DFT results

We ran DFT (PBEsol) on InGaAl2Se6 in R3 (remark: doubtful: the gap is so narrow that the bands may be inverted) and found that its mean electron mass is 0.05 m_e.